First-principles data

Task: estimate the PET-OMat-S (machine-learned potential) result for Cd2PdY3 (space group P4/mmm).
Answer: B_0 65 GPa

Q: What does DFT (PBEsol) give for AlGaIn2N4 (space group P3m1)?
A: The V/N is 13.1 Å³/atom.

Q: What does TASK give for In4Al3N2Sb5 (space group R3m)?
A: The density of states within about 0.4 eV of the Fermi energy is 0.133 states/eV per atom.

Task: estimate the optPBE-vdW result for Ru2MoW (space group Pmmm).
Answer: speed of sound (shear waves, polycrystal) 3.002 km/s and Θ_D (elastic) 405.4 K

Task: estimate the DFT (PBEsol) result for PdRh3Y4 (space group P4/mmm).
Answer: lowest zone-center optical phonon frequency (negative if imaginary) 79.38 1/cm, phonon contribution to the basal-plane electrical resistivity at room temperature 10.61 μΩ-cm, phonon-induced electrical resistivity in the c direction at room temperature 8.324 μΩ-cm, electron-phonon coupling strength λ 0.166 and electron mean free path at room temperature 16.76 nm

Q: What does DFT-LDA give for GeSi11 (space group Pmm2)?
A: The calculated bandgap is 0.41 eV.

Q: What does LAK give for Heusler AlRh2Mn?
A: The ΔE_f is -0.87 eV per atom.

Task: estimate the DFT (PBEsol) result for TaWPt6 (space group P-6m2).
Answer: B_0 302 GPa